DFT results

Q: What does PBEsol give for a substitutional Fe impurity at the W site (next to 4 V and 4 W) in NbVW2 (No. 216) (Fe doping level: 6.25%)?
A: The DOS within ~0.4 eV of EF is 0.780 states/eV per atom.

Task: estimate the HISS result for CuAl2-type NiTa2.
Answer: DOS within ~0.4 eV of EF 0.636 states/eV per atom

Task: estimate the HSE06 result for a neutral Mo monovacancy (site 5 of 6) in Al4Mo11Nb (No. 38) (supercell size: 32 atoms).
Answer: DOS within ~0.4 eV of EF 0.414 states/eV per atom

Task: estimate the LDA result for InPbPd (No. 46).
Answer: DOS within ~0.4 eV of EF 0.372 states/eV per atom and mixing enthalpy with respect to I4/mcm PdIn2 and I4/mcm PdPb2 2.074 meV atom⁻¹

Q: What does rVV10 give for a substitutional Bi impurity at the Ti site in 1T-titanium ditelluride (1 in every 9 substituted)?
A: The DOS within ~0.4 eV of EF is 0.551 states/eV per atom.

Task: estimate the AM05 result for a neutral Au-on-In antisite in Au4Cu3In (C2/m) (32-atom cell) (remark: doubtful).
Answer: DOS within ~0.4 eV of EF 0.314 states/eV per atom

Task: estimate the WC result for a substitutional Ge impurity at the In site in Au2InZn2 (No. 139) (1 in every 5 substituted).
Answer: DOS within ~0.4 eV of EF 0.296 states/eV per atom

Q: What does HSE12 give for As4Te3 (No. 166) (remark: doubtful)?
A: The DOS within ~0.4 eV of EF is 0.167 states/eV per atom.

Task: estimate the PBEsol result for a substitutional Zn impurity at the Al site in Al3Fe2NiU3 (No. 189) (1 in every 9 substituted) (remark: doubtful).
Answer: DOS within ~0.4 eV of EF 1.636 states/eV per atom, near-EF spin polarization 39.72 %, total spin magnetic moment of the cell 8.985 μ_B and largest local spin magnetic moment μ_spin 1.169 μ_B

Task: estimate the r2SCAN+SOC result for a neutral Y monovacancy (6-fold site) in As3GeTe3Y8 (No. 166) (supercell size: 30 atoms).
Answer: DOS within ~0.4 eV of EF 0.355 states/eV per atom

Q: What does HISS give for C2N2TaTi3 (No. 166)?
A: The DOS within ~0.4 eV of EF is 0.280 states/eV per atom.

Task: estimate the r2SCAN+D3(BJ)-ATM result for SSe7Sn3Ta (No. 156).
Answer: DOS within ~0.4 eV of EF 0.196 states/eV per atom

Task: estimate the HSE06 result for Au2RhSc (No. 123).
Answer: DOS within ~0.4 eV of EF 0.135 states/eV per atom

Task: estimate the LDA result for a substitutional In impurity at the Sb site in PtSb2Zr6 (No. 157) (1 in every 12 substituted).
Answer: DOS within ~0.4 eV of EF 0.824 states/eV per atom

Task: estimate the PBEsol result for a neutral Sb monovacancy (4-fold site) in Ba2Pd4Sb3Sc (No. 115) (supercell size: 30 atoms).
Answer: DOS within ~0.4 eV of EF 0.632 states/eV per atom

Q: What does r2SCAN give for neutral antisite Fe on the Zn sublattice in FeLa2O6Zn (No. 148) (supercell size: 40 atoms)?
A: The DOS within ~0.4 eV of EF is 0.180 states/eV per atom and the largest local spin magnetic moment μ_spin is 3.812 μ_B.

Q: What does r2SCAN give for a substitutional Al impurity at the Ga site (12-fold site) in CaGa5Pt (No. 123) (1 in every 20 substituted)?
A: The DOS within ~0.4 eV of EF is 0.280 states/eV per atom.

Q: What does r2SCAN give for Sr3NbTi2O9 (P-3m1)?
A: The DOS within ~0.4 eV of EF is 0.190 states/eV per atom.

Q: What does HSE06 give for a neutral Zr monovacancy in Hf6NZr2 (No. 225) (supercell size: 36 atoms)?
A: The DOS within ~0.4 eV of EF is 0.758 states/eV per atom.

Q: What does PBEsol give for Hf2N6Ti3Zr (No. 8)?
A: The DOS within ~0.4 eV of EF is 0.378 states/eV per atom, the GH is 172.5 GPa, the VRH Young's modulus is 427.5 GPa and the Hill-averaged Poisson ratio is 0.239.

Q: What does PBEsol give for Ag9Cu6Pd (No. 6) (near configuration)?
A: The DOS within ~0.4 eV of EF is 0.287 states/eV per atom and the pair binding energy (negative = bound) is 0.132 eV.

Task: estimate the HSE06 result for neutral antisite Zr on the vanadium sublattice in HfV4Zr (No. 216) (supercell size: 24 atoms).
Answer: DOS within ~0.4 eV of EF 1.376 states/eV per atom

Q: What does mBEEF give for Al13Mg3 (No. 38)?
A: The DOS within ~0.4 eV of EF is 0.334 states/eV per atom.

Task: estimate the r2SCAN result for a substitutional In impurity at the vanadium site in D022 Pt3V (No. 139) (1 in every 9 substituted).
Answer: DOS within ~0.4 eV of EF 0.861 states/eV per atom and near-EF spin polarization 32.24 %